| compound | space group | system | functional | remark | result |
|---|---|---|---|---|---|
| orthorhombic MoCaO3 | - | (001) face, top layer 2 O, then O | r²SCAN | - | shift of the outer O atoms toward the vacuum, relative to the slab midplane -0.19 angstrom |
| monoclinic hafnium(IV) oxide | - | nearest-neighbor Sc_{Hf}–Al_{Hf} pair | r²SCAN | the host may rearrange around Al_Hf–Sc_Hf(0) | metastable acceptor ionization energy (0/−1) 0.90 eV |
| ordered SiSe0.5S1.5 | Cm | Va_{Se} | r2SCAN+rVV10 with HSE06 band edges | - | spectral width of the emission at T = 300 K (h⁺ capture, initial q = -1) 0.48 eV |
| InGaZnO4 | P2/m | N on O's site next to a vacancy of Ga, an ordered alloy | r²SCAN | the host may rearrange around N_O–v_Ga(+4); N_O–v_Ga(+4) may not be converged | metastable (+4/+3) charge transition level above the VBM 0.50 eV |
| Pd0.25Rh0.75Te | P6_3/mmc | disordered solid solution | r²SCAN | - | enthalpy of formation -0.34 eV/atom |
| dilithium peroxide | P-62m | C_{O}, site 4h at 1/3 2/3 0.19, in equilibrium with the phases into which the crystal would decompose | r2SCAN with HSE06 band edges | further charges may be stable | formation energy with the Fermi level at midgap 5.58 eV |
| MgCu6O8 | Fm-3m | (110) face, top layer half a layer of O, then half a layer of Cu, half a layer of O and Cu2MgO4 | r²SCAN | - | surface energy 0.98 J/m^2 |
| K2TeI6 | P21/c | interstitial H, in the growth that favours it most | r2SCAN+rVV10 with HSE06 band edges | - | formation energy with the Fermi level at midgap 1.60 eV |